First-principles data

formula	space group	system	method	minimum optical phonon frequency ω_min at the Γ point (imaginary modes negative) [cm^-1]
SnTe	Pnma	-3% biaxial strain in the (100) plane, other dimensions held	rVV10	15.08
PdCu4	#87	-	MACE-MPA-0 (machine-learned potential)	129.8